First-principles data

compound; space group; theory; result
(001)-oriented CsRbCd2BrCl5 surface; Pmc21; r2SCAN+rVV10; surface energy 0.3 J/m^2
(001)-oriented Mg9Zn2O10(OH)F surface; P2/m; r2SCAN+rVV10; "semi-local DFT electron affinity (EA) 1.02 eV; E_vac − E_VBM (semilocal DFT) 5.26 eV"